PSG with a cation fraction P/(P + Si) of 1/9 (model Si32P4O74), reaction P=O + HCl → P(Cl)-OH of one molecule with one P=O bond, at one 1.45 Å bond picked as typical, with the attacked P bonded to O at 1.45, O at 1.55, O at 1.55 and O at 1.59 Å, and the double bond's O to 1 P, in the product | r2SCAN+rVV10 (remark: the glass is a bond-switching model) | P–O separation, attacked P to the O of the double bond: 1.57 Å | distance between the attacked P and the Cl of the molecule: 2.18 Å | d(Cl_molecule–H_transferred): 3.58 Å | d(O–H) between the double bond's O and the transferred H: 0.98 Å